DFT results

H elimination from adsorbed cyclo[C(CHCH$_3$)CHCHCHCH] to adsorbed cyclo[C(CHCH$_2$)CHCHCHCH] plus adsorbed H on the Al-terminated RuAl(100) surface by r²SCAN+rVV10//rev-vdW-DF2 (remark: the same calculation in rev-vdW-DF2 missed its lab check) → activation barrier from the adsorbed reactant 1.45 eV, energy of the transition state relative to the gas-phase reactant -1.18 eV
the reaction SiClN(CH3)2* → N(CH3)2* + SiCl* on Si-terminated hexagonal MoSi2(10-11) by optB88-vdW//rev-vdW-DF2 (remark: the same calculation in rev-vdW-DF2 missed its lab check; the surface itself rearranges) → activation barrier from the adsorbed reactant 0.36 eV